According to PBE, PPt$_{2}$SbY$_{2}$ in R3m, #160 has a calculated energy band gap of 0.00 eV.